[r2SCAN] Li4Pr3Ge4 [Immm], (121) surface (remark: perhaps lowered by a distortion): γ_surf = 1.0 J/m^2
[r2SCAN] PrAgGe [P63mc], (20-23) surface: γ_surf = 1.1 J/m^2
[r2SCAN+U+rVV10] rock-salt MgO, (100) surface: γ_surf = 1.3 J/m^2; vs lab value: surface energy 1.15 J/m² ((100) face, 293 K, effective fracture surface energy, may include plastic work, cleavage)
[r2SCAN] Mg2PdGa3 [Cm], (111) surface: γ_surf = 0.8 J/m^2
[r2SCAN] Be2GeSiN4 [Pc], (011) surface (remark: may be polar): γ_surf = 2.3 J/m^2
[r2SCAN+rVV10] Hf2Se [P63/mmc], (10-10) surface: γ_surf = 1.9 J/m^2
[r2SCAN] LaAgOSe [P4/nmm], (103) surface: γ_surf = 0.8 J/m^2
[r2SCAN+D4] HfSe3 [P21/m], (10-3) surface: γ_surf = 0.2 J/m^2
[r2SCAN] B1 GaN, (331) surface (remark: may be polar): γ_surf = 2.2 J/m^2
[r2SCAN+D4] TaTe5 [Cmcm], (041) surface: γ_surf = 0.2 J/m^2
[r2SCAN] Ti2Ta3Mo4 [I4/mmm], (112) surface: γ_surf = 2.6 J/m^2
[r2SCAN] TlSc11Al12N24 [Pm], (010) surface: γ_surf = 1.7 J/m^2